r²SCAN gives Ni8Ru (I4/mmm, tetragonal) a net moment of 0.86 μB per atom. GGA-PBEsol gives the (001) surface of NiPd2RuGe2 (P4_2/nmc, tetragonal) (12.7 Å film) a surface energy of 1.41 J/m². Measurements on bulk LaSF (tetragonal, PbFCl type, P4/nmm) find an optical gap of 3.0 eV (diffuse reflectance). HSE12s gives the (11-20) surface of LaSF (P-6m2, hexagonal) (8.2 Å film) a theoretical band gap of 2.93 eV. r²SCAN predicts that sulfur-site arsenic (site 2 of 3) in Zn5BeS3Se3 (Cm, monoclinic) (1 in 9) has a net spin moment of the cell of 1 μB and a largest spin moment on one atom of 0.228 μB.